| Crystal | System | Method | Remark | Lower end of the estimated range of log10 of the Cu(111) versus hydroxylated Si₃N₄ uptake-rate ratio at 150 °C | Lower end of the estimated range of log10 of the Cu(111) versus hydroxylated Si₃N₄ uptake-rate ratio at 250 °C | Lower end of the estimated range of log10 of the Cu(111) versus hydroxylated Si₃N₄ uptake-rate ratio at 350 °C | log₁₀ of uptake rate on Cu(111) over hydroxylated Si₃N₄ (upper limit, 150 °C) | log₁₀ of uptake rate on Cu(111) over hydroxylated Si₃N₄ (upper limit, 250 °C) | log₁₀ of uptake rate on Cu(111) over hydroxylated Si₃N₄ (upper limit, 350 °C) |
|---|---|---|---|---|---|---|---|---|---|
| bare Cu(111) vs. β-Si₃N₄(0001) (6.0 nm⁻² OH, 6.0 nm⁻² NH) | initial uptake of HfCl4 after the inhibitor (dimethylamino)trimethylsilane (100 Pa; a layer with a one-molecule gap in each cell wherever it stays), precursor at 10 Pa | transition-state theory on optB88-vdW//r²SCAN+rVV10 (no better than guessing on published processes) | r2SCAN+rVV10 missed its lab check on sticking probabilities; first steps on ideal surfaces, not a film's selectivity; the limits are for a further step that takes 1 s or no time; the slab has a lower form; this approach missed its lab check on selectivity; uptake on hydroxylated Si3N4 is rough | -8.1 | -9.6 | -10.6 | 0.0 | 0.0 | 1.7 |